gaseous ZrH2 (name: zirconium dihydride) was studied in ωB97M-V//ωB97X-D3(BJ) (remark: not checked against measurements), where its IE_v equals 6.93 eV, its adiabatic ionisation energy equals 6.87 eV, its vertical electron affinity EA_v equals 0.60 eV, its adiabatic electron affinity (AEA) equals 0.70 eV and its VDE of the anion equals 0.74 eV. Within B2GP-PLYP-D3(BJ)//ωB97X-D3(BJ), gaseous SiMe3(StBu) (name: (tert-butanethiolato)trimethylsilane) (remark: not checked against measurements) is found to have an IE_v of 8.38 eV, an adiabatic ionisation energy of 8.07 eV, an adiabatic electron affinity (anion is a weakly bound complex of fragments) of 0.04 eV and a vertical detachment energy (VDE) of the anion as a loosely bound fragment complex of 3.04 eV. gaseous Sb(OEt)2 (name: diethoxoantimony) was studied in r2SCAN-D4//ωB97X-D3(BJ) (remark: not checked against measurements), where its IE_v equals 7.33 eV, its adiabatic ionisation energy equals 6.75 eV, its vertical electron affinity EA_v equals 0.78 eV, its adiabatic electron affinity (AEA) equals 1.15 eV and its VDE of the anion equals 1.27 eV. Within PBE0-D3(BJ)//ωB97X-D3(BJ), gaseous HfOCl2 (name: dichlorooxohafnium) (remark: not checked against measurements) is found to have an IE_v of 10.79 eV, an adiabatic ionisation energy of 10.14 eV, a vertical electron affinity EA_v of 2.12 eV, an adiabatic electron affinity (AEA) of 2.16 eV and a VDE of the anion of 2.33 eV. Within r2SCAN-D4//ωB97X-D3(BJ), gaseous GaMe3(NHMe2) (name: (dimethylamine)trimethylgallium) (remark: not checked against measurements) is found to have an IE_v of 8.34 eV and an adiabatic ionisation energy of 7.45 eV. Within r2SCAN-D4//ωB97X-D3(BJ), gaseous CI (name: iodomethylidyne radical) (remark: not checked against measurements) is found to have an IE_v of 8.79 eV, a vertical electron affinity EA_v of 1.60 eV, an adiabatic electron affinity (AEA) of 1.87 eV and a VDE of the anion of 2.08 eV. Within B2GP-PLYP-D3(BJ)//ωB97X-D3(BJ), gaseous [GaF3]2 (name: gallium trifluoride dimer) is found to have an IE_v of 14.68 eV. Within PBE0-D3(BJ)//ωB97X-D3(BJ), gaseous MeNHNH2 (name: methylhydrazine) is found to have an IE_v of 9.24 eV and an adiabatic ionisation energy of 7.34 eV. Within PBE0-D3(BJ)//ωB97X-D3(BJ), gaseous Ru(CO)2(N2) (name: dicarbonyl(dinitrogen)ruthenium) (remark: not checked against measurements) is found to have an IE_v of 7.38 eV, an adiabatic ionisation energy of 7.30 eV, a vertical electron affinity EA_v of 1.30 eV, an adiabatic electron affinity (AEA) of 1.58 eV and a VDE of the anion of 1.82 eV. gaseous SiCl(OEt) (name: chloro(ethoxo)silicon) was studied in ωB97M-V//ωB97X-D3(BJ) (remark: not checked against measurements), where its IE_v equals 9.69 eV, its adiabatic ionisation energy equals 9.02 eV, its adiabatic electron affinity (AEA) equals 0.32 eV and its VDE of the anion equals 0.77 eV. Within CCSD(T)//ωB97X-D3(BJ), gaseous GeMe(OH)2 (name: dihydroxo(methyl)germanium) (remark: not checked against measurements) is found to have an IE_v of 8.08 eV, an adiabatic ionisation energy of 6.91 eV, a vertical electron affinity EA_v of 1.17 eV, an adiabatic electron affinity (AEA) of 1.89 eV and a VDE of the anion of 2.57 eV. Within B2GP-PLYP-D3(BJ)//ωB97X-D3(BJ), gaseous BH2(NEt2) (name: (diethylamino)borane) is found to have an IE_v of 9.34 eV.